We ran EAM (force field) on CoFe7 (space group Fm-3m) and found that its mean atomic volume is 11.7 Å3/atom.

We ran HSE06 on tetragonal BeZnSi2As4 (space group #82) and found that its mean atomic volume is 20.2 Å3/atom.

We ran HSE06+D3 on trigonal ordered GaSe0.625S0.375 (space group #156) (P = 2 GPa) and found that its mean atomic volume is 22.3 Å3/atom.

We ran SevenNet-l3i5 (machine-learned potential) on trigonal Ti5Co7 (space group #164) and found that its mean atomic volume is 12.7 Å3/atom.